First-principles data

At the GFN1-xTB (tight binding) level, ZrWS4 [P-6m2] (remark: doubtful: it relaxed to a cell whose proportions differ from the given one's by over 8%) shows a density of states within about 0.4 eV of the Fermi level of 0.273 states/eV per atom.
According to AM05, neutral boron at an interstitial site in HfWN₂ [P6̄m2, No. 187] (32-atom cell) has a density of states within about 0.4 eV of the Fermi level of 0.405 states/eV per atom.